{"formula": "OH-terminated amorphous SiO2 (4.1 OH nm⁻²)", "case": "reaction [C5H9O2]* + Ru(tmm)(CO)3 → [C5H9O2]Ru(tmm)(CO)2* + CO (Ru(tmm)(CO)3 = tricarbonyl(trimethylenemethane)ruthenium) at a full inhibitor layer of pivalic acid (bound by tBuCOOH + OH* → C5H9O2* + H2O; 2.8 per nm²), 1.45 nm² cell", "xc": "ωB97M-V//r2SCAN+rVV10", "remark": "not checked against measurements; an unconfirmed saddle; one patch of a glass that a learned potential made; the slab has a lower form", "transition-state energy (relative to the separated reactants) [eV]": 1.28, "activation barrier (from the adsorbed state) [eV]": 2.01}